Calculated properties

Q: What does r2SCAN give for SnSi3CGe3(0 1 0) (Amm2) (film thickness 20.6 Å) (remark: doubtful: the cells may differ in a second way, such as a distortion that only some of them made, so their differences needn't come from the stated change)?
A: The DOS near EF (about ±0.2 eV) is 0.228 states/eV per atom.

Q: What does PBEsol give for SrMg5In2(0 1 0) (Immm) (film thickness 13.0 Å)?
A: The DOS near EF (about ±0.2 eV) is 0.455 states/eV per atom.

Q: What does PBEsol give for Ti3Ru4Zn(11-20) (R-3m) (film thickness 10.7 Å)?
A: The DOS near EF (about ±0.2 eV) is 0.671 states/eV per atom.

Task: estimate the TM result for monoclinic NiCo2Se4(0 0 1) (C2/m) (film thickness 10.5 Å).
Answer: DOS near EF (about ±0.2 eV) 0.938 states/eV per atom

Task: estimate the LDA result for the (101) surface of PtAl4Ge (P4/mmm) (3.4 Å film).
Answer: DOS near EF (about ±0.2 eV) 0.289 states/eV per atom

Task: estimate the HSE06 result for a (11-20)-oriented slab of SrCu3 (t ≈ 10 Å, outermost Cu atoms replaced with Ag) (remark: doubtful).
Answer: DOS near EF (about ±0.2 eV) 0.365 states/eV per atom

Task: estimate the LDA result for Cs2TlMnCl6 (Fm-3m).
Answer: DOS near EF (about ±0.2 eV) 0.232 states/eV per atom, spin polarization P close to the Fermi level 100 % and largest local spin magnetic moment μ_spin 3.872 Bohr magnetons

Task: estimate the r2SCAN+rVV10 result for Ba2Cu3O5(0 1 0) (Immm) (film thickness 7.9 Å).
Answer: DOS near EF (about ±0.2 eV) 0.451 states/eV per atom

Task: estimate the BLYP result for the (100) surface of V5Ru2 (C2/m) (9.3 Å film).
Answer: DOS near EF (about ±0.2 eV) 1.093 states/eV per atom

Task: estimate the HSE12 result for Ba3Ag2Sn2 (C2/m).
Answer: DOS near EF (about ±0.2 eV) 0.440 states/eV per atom

Task: estimate the BEEF-vdW result for Sr2Pt2Al3(0 0 1) (C2/m) (film thickness 19.4 Å).
Answer: DOS near EF (about ±0.2 eV) 0.418 states/eV per atom

Q: What does PBEsol give for CePtSi(1 0 0) (I41md) (film thickness 8.1 Å)?
A: The DOS near EF (about ±0.2 eV) is 2.530 states/eV per atom.